Within rev-vdW-DF2, the band of the bend of CH bonded to two C and Ru (the 8th highest in wavenumber of 8 such; 2 modes per cell) at the reacting site after the step Ru(chd)(CO)3 → Ru(chd)(CO)2* + CO (chd = 1,3-cyclohexadiene) on low-cristobalite SiO<sub>2</sub>(101) (single-silanol coverage: 4.9 nm⁻²) (1.6 nm² surface cell) (remark: such values missed their lab check in r2SCAN+rVV10; the product may have lower forms) is found to have a harmonic wavenumber (intensity-weighted mean) of 822 cm-1.